DFT results

Formula, Space group, Method, G_Hill [GPa], Young's modulus (Voigt–Reuss–Hill average) [GPa], Elastic stiffness constant C11 [GPa], Elastic stiffness constant C12 [GPa], Elastic stiffness constant C13 [GPa], Elastic stiffness constant C33 [GPa]
Ta3Mo5, P-4m2, EAM (force field), 101.5, 267.5, 381.4, 171.2, 179.2, 370.3
potassium lead mercury chloride (K₂PbHgCl₆), R3, PET-MAD-S 1.6 (machine-learned potential), 6.64, 18.40, 39.79, 27.00, 20.74, 29.93